First-principles data

## CaMn4O8 in Cm
r²SCAN+U results
density: 4.48 g/cm³
energy above competing phases: 7 meV/atom

## PbSn2IF5 in Cm, No. 8
GGA-PBE results
energy of formation: -2.00 eV per atom

## strontium iridium arsenide (SrIr2As2) in I4/mmm, No. 139
r²SCAN results
theoretical band gap: 0.00 eV

## rubidium sodium telluride (RbNaTe) in P4/nmm, No. 129
r²SCAN results
density: 3.48 g/cm³
energy above competing phases: -44 meV/atom
cohesive energy: 2.58 eV/atom

## nickel mercury sulfide (Ni3Hg2S2) in I213, No. 199
r²SCAN results
theoretical band gap: 0.00 eV

## Cs2CaMgBi2 in P-4m2
r²SCAN+rVV10 results
volume: 40.8 Å³ per atom

## potassium manganese antimonide (K5Mn6Sb6) in Cmm2, No. 35
GGA-PBE results
largest atomic moment: 3.79 μB
magnetisation: 0.00 T
size of the spin polarisation at Fermi level: 0.0 %
lead of parallel spins over the best other order: -301 meV per magnetic atom

## Sr16Pb7TiO32 in P2/m
r²SCAN results
energy of formation: -2.38 eV per atom